First-principles data

r2SCAN+U gives Ba2Cr2F11Fr [I4/mmm] a Θ_CW of -38 K.

r²SCAN predicts that Zr2Si [Pnma] has a Θ_CW of 55 K.